Calculated properties

At the rev-vdW-DF2 level, Si/Ti-terminated TiSi(210) with O at the transition state for inward diffusion (axes b < c < a, 1.0 O atoms/nm², between its most stable site up to 2.15 Å deep and that 2.15 to 4.3 Å deep) shows a frequency ν of the softer of the two O vibrations perpendicular to the diffusion path, host held fixed of 509 cm⁻¹ and a larger of the two oxygen normal-mode frequencies transverse to the reaction path with the host immobilized of 627 cm⁻¹.

At the r²SCAN level, an added oxygen atom in amorphous W4N (in one cell, at the most stable site, with nearby atoms W 1.99, W 2.02, W 2.08, W 2.11 Å away) (remark: a most stable site has a host atom moved to another place, and a lower one may have been missed; a learned potential made the glass) shows a ν_min of the three O modes (host fixed) of 436 cm⁻¹, an O local vibrational mode (LVM) frequency (middle of three, fixed host) of 527 cm⁻¹ and an O vib. freq. (highest of 3, fixed host) of 699 cm⁻¹.

At the r²SCAN level, an extra O atom in amorphous TiB2 (in one cell, at the most stable site, with nearby atoms Ti 1.92, Ti 1.96, Ti 1.99, Ti 2.12 Å away) (remark: a learned potential made the glass) shows a ν_min of the three O modes (host fixed) of 261 cm⁻¹, an O local vibrational mode (LVM) frequency (middle of three, fixed host) of 411 cm⁻¹ and an O vib. freq. (highest of 3, fixed host) of 665 cm⁻¹.